First-principles data

Q: What does B2GP-PLYP-D3(BJ)//ωB97X-D3(BJ) give for electron-impact ion-pair formation from gas-phase Mo(C4H6)(CO)2 producing Mo(C4H6)(CO)⁻ and CO⁺ (ligand: butadiene) (remark: not checked against measurements; a ground state's spin is unsure)?
A: The thermochemical threshold E_th(0 K) is 15.20 eV.

Task: estimate the CCSD(T)//ωB97X-D3(BJ) result for the appearance of Br⁺ from gaseous AsCl2Br under electron impact (co-products: AsCl2 + 2 e⁻) (remark: not checked against measurements).
Answer: thermochemical threshold E_th(0 K) 14.20 eV

Task: estimate the B2GP-PLYP-D3(BJ)//ωB97X-D3(BJ) result for the gas-phase dissociative electron attachment e⁻ + TiCpBr3 → TiBr3 + Cp⁻ (remark: not checked against measurements).
Answer: thermochemical threshold E_th(0 K) 1.81 eV

Task: estimate the CCSD(T)//ωB97X-D3(BJ) result for the gas-phase dissociative ionization e⁻ + PHF2 → PF2 + H⁺ + 2 e⁻ (remark: not checked against measurements).
Answer: thermochemical threshold E_th(0 K) 16.78 eV

Q: What does PBE0-D3(BJ)//ωB97X-D3(BJ) give for the gas-phase dissociative ionization e⁻ + Ru(CO)4(thf) → Ru(CO)4⁺ + THF + 2 e⁻ (thf: tetrahydrofuran) (remark: not checked against measurements)?
A: The thermochemical threshold E_th(0 K) is 8.07 eV.

Q: What does PBE0-D3(BJ)//ωB97X-D3(BJ) give for electron-induced dipolar dissociation (DD) of an isolated AlS molecule into Al⁺ and S⁻ (remark: not checked against measurements)?
A: The thermochemical threshold E_th(0 K) is 8.21 eV.

Q: What does B2GP-PLYP-D3(BJ)//ωB97X-D3(BJ) give for the gas-phase ion-pair dissociation e⁻ + SF5Cl → SF4Cl⁺ + F⁻ + e⁻ (remark: not checked against measurements)?
A: The thermochemical threshold E_th(0 K) is 9.81 eV.

Task: estimate the ωB97M-V//ωB97X-D3(BJ) result for the gas-phase dissociative ionization e⁻ + BaMe2 → BaMe + CH3⁺ + 2 e⁻ (remark: not checked against measurements).
Answer: thermochemical threshold E_th(0 K) 11.89 eV

Q: What does CCSD(T)//ωB97X-D3(BJ) give for electron-impact cracking of SF3Br gas to SF2Br⁺ + F + 2e⁻ (remark: not checked against measurements)?
A: The thermochemical threshold E_th(0 K) is 11.69 eV.

Task: estimate the ωB97M-V//ωB97X-D3(BJ) result for the gas-phase dissociative electron attachment e⁻ + C5F10O → i-C3F7 + CF3CO⁻ (parent molecule: perfluoro(3-methyl-2-butanone)) (remark: not checked against measurements).
Answer: thermochemical threshold E_th(0 K) 1.70 eV

Q: What does r²SCAN-D4//ωB97X-D3(BJ) give for the gas-phase ion-pair formation e⁻ + AlCl3(NH3) → AlCl2(NH3)⁺ + Cl⁻ + e⁻ (remark: not checked against measurements)?
A: The thermochemical threshold E_th(0 K) is 7.91 eV.

Q: What does PBE0-D3(BJ)//ωB97X-D3(BJ) give for the appearance of Br⁺ from gaseous RhBr3 under electron impact (co-products: RhBr2 + 2 e⁻) (remark: not checked against measurements; a ground state's spin is unsure)?
A: The thermochemical threshold E_th(0 K) is 13.47 eV.